Formula & Space group & Method & Directional harmonic mean hole mass ⟨1/m$_{h}$*⟩⁻¹ [m0] \\
\hline
ordered PbS$_{0.5}$Se$_{0.5}$ & No. 129 & revTPSS & 0.127 \\